orthorhombic intermetallic YAuAl [#62]
functional: MACE-MPA-0 (machine-learned potential)
volume: 21 Å³ per atom

trigonal intermetallic Ti3Ta2NbRu6 [#164]
functional: DFT (r2SCAN)
density of states within about 0.4 eV of the Fermi level: 1.013 states/eV per atom

trigonal Cd9Se3Te5S [#157], close dopant pair
functional: OFR2
computed widest gap near the Fermi level: 0.416 eV
computed gap between filled and empty levels: 0.416 eV

tetragonal HoRu2Ge2 (holmium ruthenium germanide) [#139], (100)-oriented surface, t_film = 8.4 Å
functional: DFT-PBEsol
work function: 4.3 eV

Ag7Zn2Ga2 [Imm2]
functional: vdW-DF2
computed band gap: 0.0 eV

hexagonal V4InGaC2 (vanadium indium gallium carbide) [#187], (11-20)-oriented surface, t_film = 4.4 Å
functional: DFT-PBEsol
surface energy: 2.6 J/m²

trigonal InAl5P3As3 [#156], In_Al^0 center (site 3 of 5), vs. pure elements, 36 atoms/cell
functional: BEEF-vdW
remark: doubtful: it includes the strain energy of another functional's geometry
formation energy: 1.4 eV

tetragonal intermetallic AgCu4 [#139], (110)-oriented surface, t_film = 3.8 Å
functional: hybrid DFT (HSE06)
work function: 4.6 eV

monoclinic Ru4NiGe5 (ruthenium nickel germanide) [#12]
functional: hybrid DFT (HSE06)
formation energy: -0.3 eV per atom

rhombohedral LiN3 (lithium nitride) [#166], (11-20)-oriented surface, t_film = 8.1 Å
functional: DFT-PBEsol
electron affinity: 2.4 eV

rhombohedral TlLaInCuCl6 [#146]
functional: WC
remark: doubtful: it includes the strain energy of another functional's geometry
formation energy: -1.3 eV per atom

cubic Fe2AlGe (iron aluminum germanide) [#225]
functional: PBEsol+DMFT
largest lasting moment of a d shell in the paramagnet: 0.249 μB
largest instantaneous moment of a d shell: 1.632 μB

monoclinic Mg5Se3STe [#8]
functional: DFT (r2SCAN)
remark: doubtful
mean electron effective mass: 0.30 electron masses

monoclinic Hf4ZrTiN4O6 [#8]
functional: MACE-MPA-0+D3(BJ) (machine-learned potential)
formation energy: -2.8 eV per atom

Ta4AlGe [I422], (100) surface, 9.4 Å film
functional: r2SCAN+D3(BJ)
surface energy: 3.3 J/m²

monoclinic intermetallic Au7AgIn2Sn2 [#12]
functional: DFT (r2SCAN)
density of states within about 0.4 eV of the Fermi level: 0.344 states/eV per atom

orthorhombic intermetallic Ag3AuSn4 [#64]
functional: SevenNet-l3i5 (machine-learned potential)
bulk modulus: 63 GPa

tetragonal CuGeP2 [#122]
functional: optB88-vdW
remark: doubtful: it includes the strain energy of another functional's geometry
formation energy: 0.0 eV per atom

tetragonal AuGaTe2 (gold gallium telluride) [#122], V_Au^0 center, vs. pure elements, 32 atoms/cell
functional: DFT (r2SCAN)
formation energy: 0.0 eV

hexagonal intermetallic Ca2YGa6 [#191], (10-10)-oriented surface, t_film = 6.3 Å
functional: HSE12s
remark: doubtful
density of states within about 0.2 eV of the Fermi level: 0.539 states/eV per atom

trigonal La9In3N2 (lanthanum indium nitride) [#164], Pb_In center (site 2 of 2), substitution level 1/6
functional: DFT-PBEsol
density of states within about 0.4 eV of the Fermi level: 0.910 states/eV per atom

tetragonal Sr2LaCoMnO7 [#107], F_O center (next to 1 Co and 1 Mn), substitution level 1/28
functional: DFT-PBEsol
lattice constant a: 3.803 Å
lattice constant c: 19.83 Å
mean distance from the doped site to its 2 nearest neighbours: 2.046 Å
change in volume per atom: 0.693 %

monoclinic Zr2VN2 (zirconium vanadium nitride) [#12], (001)-oriented surface, t_film = 11.0 Å
functional: MS-PBEl
remark: doubtful: it includes the strain energy of another functional's geometry
surface energy: 2.3 J/m²

tetragonal Pd8Ge (palladium germanide) [#139], V_Pd^0 center (next to 2 Ge and 10 Pd), 27-atom supercell
functional: DFT (r2SCAN)
density of states within about 0.4 eV of the Fermi level: 0.966 states/eV per atom

MgCd2HgTe4 [Amm2]
functional: HISS+SOC
computed widest gap near the Fermi level: 1.178 eV
computed gap between filled and empty levels: 1.178 eV

La4Te2SeS [P2/m], Cl substituting for Se, 1 in 4
functional: DFT-PBEsol
remark: doubtful: the average over energy may be far from the value at the Fermi level itself, and can even change the other way
density of states within about 0.4 eV of the Fermi level: 0.567 states/eV per atom

Mg4In4Sn [I4/mmm], neutral Mg interstitial, 27-atom cell
functional: DFT (r2SCAN)
largest shift of a host atom: 0.705 Å

cubic intermetallic V6IrAu [#200]
functional: hybrid DFT (HSE06)
Poisson's ratio (Hill average): 0.290
longitudinal speed of sound in a polycrystal: 6.048 km/s
transverse speed of sound in a polycrystal: 3.289 km/s
elastic Debye temperature: 457.6 K

monoclinic intermetallic AuAgSn2 [#11], (001)-oriented surface, t_film = 7.0 Å
functional: DFT (r2SCAN)
surface energy: 0.4 J/m²

cubic Ca3AlO (calcium aluminum oxide) [#221]
functional: DFT (r2SCAN)
Poisson's ratio (Hill average): 0.286

monoclinic Sc6S5 (scandium sulfide) [#12], (110)-oriented surface, t_film = 5.2 Å
functional: hybrid DFT (HSE06)
computed band gap: 0.0 eV

pyrite LiO2, (001)-oriented surface, t_film = 4.8 Å
functional: HISS
work function: 6.0 eV